Task: estimate the WC result for CuAuIn4 (P4/mmm) (remark: doubtful: it includes the strain energy of another functional's geometry).
Answer: formation energy referenced to the Fm-3m phases of AuIn<sub>2</sub> and CuIn<sub>2</sub> -1.747 meV per atom

Task: estimate the WC result for cubic Au<sub>3</sub>CuIn<sub>8</sub> (Pm-3m) (remark: doubtful: it includes the strain energy of another functional's geometry).
Answer: formation energy referenced to the Fm-3m phases of AuIn<sub>2</sub> and CuIn<sub>2</sub> -1.942 meV per atom